Task: estimate the harmonic transition-state theory on RPBE//rev-vdW-DF2 result for the reaction cyclo[CCCH2CHCHCHCH2CH]* → cyclo[CCCH2CHCHCCH2CH]* + H* on Rh(211).
Answer: base-10 logarithm of the forward reaction rate constant in s⁻¹ at 200 °C 0.1, base-10 logarithm of the forward reaction rate constant in s⁻¹ at 300 °C 2.3, base-10 logarithm of the forward reaction rate constant in s⁻¹ at 400 °C 3.9 and log10 of the reverse rate coefficient in s⁻¹ per surface site at 300 °C, for unit coverages of the reacting species 7.2

Q: What does LDA give for tetragonal (P42/nmc) Hf₀.₅Zr₀.₅O₂:La with La at a cation-site fraction of 6.25% and compensating V_O at an O-site fraction of 1.56% (σ = 0, single SQS configuration, Hf₁₅Zr₁₅La₂O₆₃) (remark: the same calculation in r2SCAN+rVV10 missed its lab check; the tetragonal cell is distorted, and is tetragonal only on average)?
A: The total energy difference with respect to the polar Pca2_1 polymorph is 4.9 meV per formula unit.

Q: What does optB88-vdW//r2SCAN+rVV10 give for an inhibitor layer of bis(dimethylamino)dimethylsilane (bound by SiMe2(NMe2)2 + H* → SiC4H12N* + C2H7N) on a-HfO₂ (6.7 OH/nm²) (1.19 nm² supercell) (remark: r2SCAN+rVV10 missed its lab check on layers' densities and losses; one patch of a glass that a learned potential made; sensitive to the site; the full layer is bonded otherwise than a lone molecule)?
A: The θ_sat, until sites run out or further molecules gain over 0.6 eV less than the first is 1.7 molecules per nm².

Q: What does r2SCAN give for an O atom (bonded to 4 In at 2.17 to 2.53 Å) in amorphous oxide with a metal composition of In:Ga:Zn = 4:1:1 (defect-free, melt-quenched sample 1) (remark: such values missed their lab check; a learned potential made the glass)?
A: The NQCC C_Q for ¹⁷O is 5.53 MHz and the η (EFG) is 0.18.